DFT results

| Formula | Space group | Theory | Shear modulus of elasticity [GPa] | Young's modulus (Y) [GPa] | Poisson ratio (ν) | Crystal density [g/cc] | Bulk modulus [GPa] | Universal anisotropic index |
|---|---|---|---|---|---|---|---|---|
| Sr3Ir4Ga2 | C2/m | r2SCAN | 33.9 | 90.4 | 0.33 | 9.51 | 88.0 | 1.2 |
| BaGaTeO6 | P-31c | r2SCAN | 31.2 | 84.0 | 0.34 | 5.29 | 84.6 | 1.5 |
| Y10Ge3As3 | #189 | r2SCAN | 51.7 | 127 | 0.23 | 5.62 | 75.8 | 0.08 |
| ZnInGa5 | #123 | r2SCAN | 8.6 | 24.6 | 0.42 | 6.48 | 53.3 | 1.6 |
| Ca2Pt3O8 | #12 | r2SCAN | 44.4 | 120 | 0.35 | 7.74 | 128 | 0.61 |
| VRuRh6 | #123 | r2SCAN | 162 | 405 | 0.25 | 11.7 | 274 | 0.32 |
| CaBiAuSe3 | #11 | r²SCAN+rVV10 | 21.7 | 57.2 | 0.32 | 7.76 | 51.2 | 3.7 |
| TlV2Cl8 | #12 | r²SCAN+U+rVV10 | 4.8 | 12.8 | 0.34 | 3.05 | 13.2 | 3.8 |